Computed values

FeCo2Pd2Pt (Cm) by EAM (force field) → compression modulus 198 GPa
Ge2BiGaTe5 (R3m) by rVV10 → compression modulus 31 GPa
RuRh2Ga3 (P-3m1) by SevenNet-l3i5 (machine-learned potential) → compression modulus 188 GPa
SrAlGaS4 (I222) by LDA → compression modulus 45 GPa